{"formula": "CaBeSiO4", "sg": "Cc", "xc": "r²SCAN", "mass density [g cm⁻³]": 3.05, "cohesive energy per atom [eV atom⁻¹]": 6.31}
{"formula": "tetragonal Rh2CoSb", "xc": "r²SCAN", "mass density [g cm⁻³]": 11.02, "energy above the lowest-energy combination of other phases [meV/atom]": 37, "cohesive energy per atom [eV atom⁻¹]": 4.78, "density of states at the Fermi level [per eV per atom]": 0.30}
{"formula": "LaLuS3", "sg": "Cmcm", "xc": "r²SCAN", "mass density [g cm⁻³]": 5.76, "energy above the lowest-energy combination of other phases [meV/atom]": -10, "cohesive energy per atom [eV atom⁻¹]": 5.87}
{"formula": "ZrNiGa", "sg": "P-62m, no. 189", "xc": "r²SCAN", "atomic volume [Å³/atom]": 15.5}